{"formula": "GeMgO₄Zn", "sg": "Imma", "xc": "DFT (PBEsol)", "electron band mass [m0]": 0.27}
{"formula": "AsO₆PbSb", "sg": "P312", "xc": "AM05", "electron band mass [m0]": 0.37}